First-principles data

Compound, Symmetry, Method, Remark, Result
intermetallic LaYPd4Ga2, P-6m2, DFT-r2SCAN, -, single-crystal elastic constant C11 169 GPa; single-crystal elastic constant C12 95.0 GPa; single-crystal elastic constant C13 69.8 GPa; single-crystal elastic constant C33 133 GPa; single-crystal elastic constant C44 28.4 GPa
Rb3CoO2 (rubidium cobalt oxide), Pnma, DFT-r2SCAN, -, single-crystal elastic constant C11 40.0 GPa; single-crystal elastic constant C12 20.2 GPa; single-crystal elastic constant C13 20.4 GPa; single-crystal elastic constant C22 33.8 GPa; single-crystal elastic constant C23 19.8 GPa; single-crystal elastic constant C33 35.3 GPa
SrHf(AsO4)2, C2/m, DFT-r2SCAN, -, single-crystal elastic constant C46 -14.9 GPa
intermetallic CaYCu2, Amm2, DFT-r2SCAN, -, single-crystal elastic constant C44 22.3 GPa; single-crystal elastic constant C55 28.4 GPa; single-crystal elastic constant C66 24.0 GPa
intermetallic Mg14AlBi, Amm2, DFT-r2SCAN, -, single-crystal elastic constant C44 19.4 GPa; single-crystal elastic constant C55 16.5 GPa; single-crystal elastic constant C66 14.8 GPa
YAsS4, P-1, r²SCAN+rVV10, -, single-crystal elastic constant C45 0.6 GPa; single-crystal elastic constant C46 -2.7 GPa; single-crystal elastic constant C56 2.5 GPa
Y8PdTe4Se3, R-3m, r²SCAN+rVV10, -, single-crystal elastic constant C11 117 GPa; single-crystal elastic constant C12 37.4 GPa; single-crystal elastic constant C13 50.3 GPa; single-crystal elastic constant C33 105 GPa; single-crystal elastic constant C44 52.7 GPa; single-crystal elastic constant C14 -21.4 GPa
Sb2S6O21, P-1, r²SCAN+rVV10, -, single-crystal elastic constant C45 -4.1 GPa; single-crystal elastic constant C46 -5.8 GPa; single-crystal elastic constant C56 -7.3 GPa
C4H4N2, P21/c, r²SCAN+rVV10, -, single-crystal elastic constant C11 21.2 GPa; single-crystal elastic constant C12 6.0 GPa; single-crystal elastic constant C13 12.2 GPa; single-crystal elastic constant C22 18.2 GPa; single-crystal elastic constant C23 5.3 GPa; single-crystal elastic constant C33 26.1 GPa
CH7CuN9, C2/c, r²SCAN+rVV10, -, single-crystal elastic constant C44 14.7 GPa; single-crystal elastic constant C55 28.8 GPa; single-crystal elastic constant C66 12.5 GPa; single-crystal elastic constant C15 17.3 GPa; single-crystal elastic constant C25 8.7 GPa; single-crystal elastic constant C35 26.5 GPa
Ba3In(BO3)3, R-3, DFT-r2SCAN, -, single-crystal elastic constant C11 127 GPa; single-crystal elastic constant C12 52.0 GPa; single-crystal elastic constant C13 64.7 GPa; single-crystal elastic constant C33 181 GPa; single-crystal elastic constant C44 45.0 GPa; single-crystal elastic constant C14 -0.9 GPa
intermetallic Ti2Pd4Zn3, C2/m, DFT-r2SCAN, -, single-crystal elastic constant C44 82.1 GPa; single-crystal elastic constant C55 49.5 GPa; single-crystal elastic constant C66 75.8 GPa; single-crystal elastic constant C15 20.3 GPa; single-crystal elastic constant C25 -5.0 GPa; single-crystal elastic constant C35 -20.4 GPa
InTiF5 (indium titanium fluoride), Immm, r²SCAN+U, elastically unstable, single-crystal elastic constant C44 1.1 GPa; single-crystal elastic constant C55 -1.4 GPa; single-crystal elastic constant C66 12.8 GPa
intermetallic Sr6MgAl2, Immm, DFT-r2SCAN, -, single-crystal elastic constant C11 33.6 GPa; single-crystal elastic constant C12 12.7 GPa; single-crystal elastic constant C13 7.9 GPa; single-crystal elastic constant C22 33.5 GPa; single-crystal elastic constant C23 12.5 GPa; single-crystal elastic constant C33 41.7 GPa
La4Si2Sb, I-42d, DFT-r2SCAN, -, single-crystal elastic constant C11 94.2 GPa; single-crystal elastic constant C12 28.4 GPa; single-crystal elastic constant C13 30.8 GPa; single-crystal elastic constant C33 109 GPa; single-crystal elastic constant C44 25.5 GPa; single-crystal elastic constant C66 23.0 GPa
Hf4GaGe7 (hafnium gallium germanide), I-4m2, DFT-r2SCAN, -, single-crystal elastic constant C11 234 GPa; single-crystal elastic constant C12 92.4 GPa; single-crystal elastic constant C13 69.8 GPa; single-crystal elastic constant C33 181 GPa; single-crystal elastic constant C44 81.0 GPa; single-crystal elastic constant C66 114 GPa
SrAg(SO4)2, P-1, DFT-r2SCAN, -, single-crystal elastic constant C11 126 GPa; single-crystal elastic constant C12 46.6 GPa; single-crystal elastic constant C13 45.1 GPa; single-crystal elastic constant C22 84.0 GPa; single-crystal elastic constant C23 40.2 GPa; single-crystal elastic constant C33 70.8 GPa
TiCrB4 (titanium chromium boride), Immm, DFT-r2SCAN, -, single-crystal elastic constant C44 214 GPa; single-crystal elastic constant C55 199 GPa; single-crystal elastic constant C66 279 GPa
WC-type zirconium monosulfide, P-6m2, DFT-r2SCAN, -, single-crystal elastic constant C11 228 GPa; single-crystal elastic constant C12 95.7 GPa; single-crystal elastic constant C13 97.9 GPa; single-crystal elastic constant C33 296 GPa; single-crystal elastic constant C44 133 GPa
intermetallic La2PdAu2, C2/m, DFT-r2SCAN, -, single-crystal elastic constant C46 -2.1 GPa
intermetallic Y4Cu2In5, P2/m, DFT-r2SCAN, -, single-crystal elastic constant C44 48.6 GPa; single-crystal elastic constant C55 29.4 GPa; single-crystal elastic constant C66 54.7 GPa; single-crystal elastic constant C15 -7.5 GPa; single-crystal elastic constant C25 -0.2 GPa; single-crystal elastic constant C35 5.1 GPa
intermetallic ScHf2Co3, P4/mmm, DFT-r2SCAN, -, single-crystal elastic constant C11 254 GPa; single-crystal elastic constant C12 81.9 GPa; single-crystal elastic constant C13 76.5 GPa; single-crystal elastic constant C33 246 GPa; single-crystal elastic constant C44 76.8 GPa; single-crystal elastic constant C66 79.6 GPa
intermetallic CaYIr2Ga, Imm2, DFT-r2SCAN, -, single-crystal elastic constant C44 26.7 GPa; single-crystal elastic constant C55 46.1 GPa; single-crystal elastic constant C66 54.0 GPa
AlMo4S8 (aluminum molybdenum sulfide), R3m, DFT-r2SCAN, -, single-crystal elastic constant C11 177 GPa; single-crystal elastic constant C12 64.2 GPa; single-crystal elastic constant C13 54.7 GPa; single-crystal elastic constant C33 183 GPa; single-crystal elastic constant C44 49.0 GPa; single-crystal elastic constant C14 5.0 GPa